Simulation summary

| Formula | Space group | Method | Elastic shear modulus [GPa] | Young's modulus E [GPa] | Transverse contraction ratio | ρ [g/cc] | B [GPa] | Universal anisotropic index |
|---|---|---|---|---|---|---|---|---|
| ZrHg3 | Pm-3m | DFT (r2SCAN) | 21.4 | 59.7 | 0.40 | 13.4 | 94.9 | 5.9 |